First-principles data

With ωB97M-V/SMD//B3LYP-D4, we obtain for water-solvated ZrF₃-NH₂ (bond at the dash intact, prior to any attack) a Zr(central)–N(leaving) Wiberg index of 1.03, an intrinsic atomic orbital (IAO) charge on the Zr center of 2.00 e, a leaving-nitrogen IAO charge of -0.97 e, a highest occupied molecular orbital (HOMO) energy of -9.881 eV and a LUMO eigenvalue (state may have diffuse character) of 0.636 eV.

Calculations on the second intermediate in the aqueous cleavage of the Zr-N bond of Zr(OH)3-NHZr(OH)3 (a cluster model of the oxidised surface of a nitride of Zr) by HF2⁻ (3 further explicit waters, etchant at 1 mol/L, a path on which the metal first binds the new group; at this point: with the bond whole and a new group other than water on the metal) with ωB97M-V/SMD//B3LYP-D4 yield a Zr(central)–N(leaving) Wiberg index of 0.50, an intrinsic atomic orbital (IAO) charge on the Zr center of 1.80 e and a leaving-nitrogen IAO charge of -0.99 e.